Simulation summary

When HfTeS (P2/m) (temperature: 600, doping: 20) is calculated with scattering in proportion to the density of states in r2SCAN with spin-orbit coupling, the Seebeck coefficient at 600 K and an electron concentration of 10²⁰ cm⁻³ with a scattering rate proportional to the density of states is 104 μV/K and the thermopower at p = 10²⁰ cm⁻³ and T = 600 K with a scattering rate proportional to the density of states is 89 μV/K.
We ran r2SCAN+rVV10 on Rb2AgVSe4 (Fddd) and found that its mass per unit volume is 4.45 g cm⁻³, its energy above the convex hull of competing phases is -27 meV per atom and its E<sub>coh</sub> is 3.58 eV per atom.
When orthorhombic CuAlCr<sub>2</sub>Rh<sub>2</sub>S<sub>8</sub> (Imm2) is calculated with HSE06, the computed energy band gap is 1.69 eV.
We ran r2SCAN+rVV10 on hexagonal AlSe (aluminum monoselenide) (P6<sub>3</sub>/mmc) and found that its K<sub>0</sub> is 31 GPa.
When MnCoP8 (C2/c) is calculated with r2SCAN, the enthalpy of formation is -0.33 eV per atom.
We ran r2SCAN+U on Ti4GeV2O15 (C2/c) and found that its shear modulus μ is 100 GPa and its Young modulus is 255 GPa.
When monoclinic Dy<sub>6</sub>MgSc<sub>2</sub>HfSe<sub>11</sub>S<sub>3</sub> (P2/m) is calculated with r2SCAN+rVV10, the enthalpy of formation is -2.05 eV per atom.
We ran PBEsol on B8 magnesium telluride and found that its enthalpy of formation is -0.84 eV per atom. Measurements on MgTe (phase not stated) find a formation enthalpy of -50 kcal/mol (298 K).